{"compound": "WAl3B8", "space_group": "P6/mmm, No. 191", "method": "r2SCAN", "calculated E_gap [eV]": 0.00}